Computed values

## InGaZnO₄ (amorphous, quench rate = 270 K/ps), O atom (bonded to 2 In and 2 Zn; 3.78 Å from the defect) at interstitial H (charge -1; as H on metal; nearest metals In at 1.8 Å, Zn at 2.0 Å, Zn at 2.5 Å, Ga at 3.2 Å and Zn at 3.2 Å)
HSE06 on r2SCAN geometries results
remark: such values missed their lab check; a learned potential made the glass; usually not the lowest form at this charge; includes a lasting rearrangement of the glass
quadrupole coupling C_Q of ¹⁷O: 4.73 MHz